{"formula": "Ni substituting for Co at the Σ11 (113)[1-10] symmetric tilt grain boundary in fluorite CoSi2", "case": "substituting for Co 1.3 Å from the boundary plane, one solute atom per 0.94 nm²", "xc": "r2SCAN", "remark": "not checked against measurements", "segregation energy from a substitutional site in bulk CoSi2 (negative if bound) [eV]": 0.24}